First-principles data

formula; case; theory; remark; position of the +1/0 charge transition level relative to the valence-band maximum of 4H-SiC [eV]
O vacancy with added H near the interface of SiO₂ on the polar faces of 4H-SiC; depth 3.1 Å from interface 1 into amorphous SiO₂, 4H-SiC Si face (0001); HSE06; "one site in one model; this method missed its lab check"; 2.56